Computed values

Task: estimate the rev-vdW-DF2 result for W(C6H6)2_ads on tungsten (110).
Answer: shortest C–W bond length between adsorbate and surface 2.29 Å, longest W–C bond in the adsorbed species 2.58 Å and longest C-C bond length in the adsorbate 1.50 Å